PBE+U run on monoclinic NiSrSi₂O₆ (space group C2/c) finished: calculated gap between occupied and unoccupied bands at the sampled k-points (may overestimate the band gap, reported as 0 below 0.1 eV) = 4.51 eV
PBE+U run on tetragonal CoZnLiF₆ (space group P4₂nm) finished: calculated gap between occupied and unoccupied bands at the sampled k-points (may overestimate the band gap, reported as 0 below 0.1 eV) = 1.82 eV
DFT-r2SCAN run on colquiriite-type VCaLiF₆ finished: calculated gap between occupied and unoccupied bands at the sampled k-points (may overestimate the band gap, reported as 0 below 0.1 eV) = 1.16 eV
DFT-r2SCAN run on monoclinic Mn₂Na₇RbO₆ (space group C2/m) finished: calculated gap between occupied and unoccupied bands at the sampled k-points (may overestimate the band gap, reported as 0 below 0.1 eV) = 0.32 eV
DFT-PBE run on Mo4Mn2C (space group Fd-3m) finished: calculated gap between occupied and unoccupied bands at the sampled k-points (may overestimate the band gap, reported as 0 below 0.1 eV) = 0.00 eV
DFT-r2SCAN run on rhombohedral VLi₆KO₆ (space group R3̄m) finished: calculated gap between occupied and unoccupied bands at the sampled k-points (may overestimate the band gap, reported as 0 below 0.1 eV) = 2.04 eV
DFT-PBE run on orthorhombic Co₆Fe₅TiSm (space group Imm2) (remark: 4f levels left out) finished: calculated gap between occupied and unoccupied bands at the sampled k-points (may overestimate the band gap, reported as 0 below 0.1 eV) = 0.00 eV
DFT-PBE run on hexagonal Ni₉Ca₅As₇ (space group P6̄) finished: calculated gap between occupied and unoccupied bands at the sampled k-points (may overestimate the band gap, reported as 0 below 0.1 eV) = 0.00 eV
DFT-PBE run on orthorhombic FeAuCoGe₂ (space group Pmma) finished: calculated gap between occupied and unoccupied bands at the sampled k-points (may overestimate the band gap, reported as 0 below 0.1 eV) = 0.00 eV
DFT-PBE run on monoclinic ZnNi₂PrTb (space group C2/m) (remark: 4f levels left out) finished: calculated gap between occupied and unoccupied bands at the sampled k-points (may overestimate the band gap, reported as 0 below 0.1 eV) = 0.00 eV
DFT-r2SCAN run on monoclinic GaInMn₃O₆ (space group Cm) finished: calculated gap between occupied and unoccupied bands at the sampled k-points (may overestimate the band gap, reported as 0 below 0.1 eV) = 0.24 eV
PBE+U run on La3Cr5SiO14 (space group P3) finished: calculated gap between occupied and unoccupied bands at the sampled k-points (may overestimate the band gap, reported as 0 below 0.1 eV) = 1.32 eV